Computed values

## ZnNiU (P-62m, #189)
DFT (r2SCAN) results
formation energy from the elements: -0.20 eV per atom

## La2ZnPdO6 (R-3)
DFT (r2SCAN) results
VB1–VB2 splitting: 0.19 eV

## TiCuBi (Pmma)
r2SCAN+rVV10 results
product of resistivity and electron mean free path along the least favourable axis: 143 ×10⁻¹⁶ Ω m²
transport spin polarization: -46 %

## PSeAt (P21/c)
r2SCAN+rVV10 results
main component V_zz of the EFG tensor at P: -7.83 ×10²¹ V/m²
P quadrupolar asymmetry parameter η_Q: 0.13
main component V_zz of the EFG tensor at Se: -41.9 ×10²¹ V/m²
Se quadrupolar asymmetry parameter η_Q: 0.57
main component V_zz of the EFG tensor at At: 190 ×10²¹ V/m²
At quadrupolar asymmetry parameter η_Q: 0.12

## Nb2Ta2BaO6 (P4/mmm, #123)
DFT (r2SCAN) results
absorption cross section per unit volume of a small sphere in water from 400 to 700 nm: 15 μm²/μm³
absorption cross section per unit volume of a small sphere in water from 700 to 1350 nm: 6.1 μm²/μm³

## CsLuFeSe3 (P21/m)
r2SCAN+rVV10 results
shortest Fe–Se bond length: 2.42 Å
shortest Lu–Se bond length: 2.75 Å
shortest Cs–Se bond length: 3.55 Å

## Zn6Cu5Ir (Cmmm, #65)
DFT (r2SCAN) results
Re(ε) at 633 nm: -13
imaginary permittivity ε″ at 633 nm: 11

## RuPdAl2 (Fm-3m)
DFT (r2SCAN) results
DOS at E_F: 0.36 per eV per atom

## CeNaCsSe3 (P21/m, #11)
r2SCAN+rVV10 results
hole effective mass along [010]: 2.4 m₀
hole mass along an axis tilted 3° from [101]: 5.7 m₀
hole mass along an axis tilted 10° from [10−1]: 18 m₀

## La6AsP3Se2 (C2/m, #12)
r2SCAN+rVV10 results
main component V_zz of the EFG tensor at As: 1.10 ×10²¹ V/m²
As quadrupolar asymmetry parameter η_Q: 0.11
abs(C_Q) for As: 8.25 MHz
highest As NQR frequency: 4.13 MHz
main component V_zz of the EFG tensor at Se: 0.58 ×10²¹ V/m²
Se quadrupolar asymmetry parameter η_Q: 0.56

## Ba2NdRuO6 (Fm-3m)
DFT (r2SCAN) results
Weiss temperature neglecting the 4f magnetic moments: -253 K

## TiAg2TeO6 (R3, #146)
DFT (r2SCAN) results
11 component of the elastic stiffness tensor in Voigt notation: 204 GPa
12 component of the elastic stiffness tensor in Voigt notation: 121 GPa
13 component of the elastic stiffness tensor in Voigt notation: 70.6 GPa
33 component of the elastic stiffness tensor in Voigt notation: 123 GPa
44 component of the elastic stiffness tensor in Voigt notation: 0.7 GPa
14 component of the elastic stiffness tensor in Voigt notation: 4.4 GPa

## P2-type CoNaO2
r2SCAN+U results
11 component of the elastic stiffness tensor in Voigt notation: 354 GPa
12 component of the elastic stiffness tensor in Voigt notation: 97.0 GPa
13 component of the elastic stiffness tensor in Voigt notation: 69.5 GPa
33 component of the elastic stiffness tensor in Voigt notation: 265 GPa
44 component of the elastic stiffness tensor in Voigt notation: 67.7 GPa

## CrYb2Na3O6 (C2/m, #12)
r2SCAN+U results
main component V_zz of the EFG tensor at Cr: -0.38 ×10²¹ V/m²
Cr quadrupolar asymmetry parameter η_Q: 0.21
abs(C_Q) for Cr: 1.39 MHz
highest Cr NQR frequency: 0.699 MHz

## Ba2MgB2S6 (R-3m)
DFT (r2SCAN) results
hull distance: 73 meV per atom
cohesive energy: 4.70 eV per atom
D_calc: 3.43 g/cm3

## half-Heusler BiPtLa
r2SCAN+rVV10 results
volume per atom: 27.4 Å³/atom